According to DFT-LDA, hafnium indium carbide (Hf2InC) (R3m) has a formation energy from the elements of -0.78 eV/atom.
At the PET-OMat-S (machine-learned potential) level, VFePt2 intermetallic (P4/mmm) shows a formation energy from the elements of -0.41 eV/atom.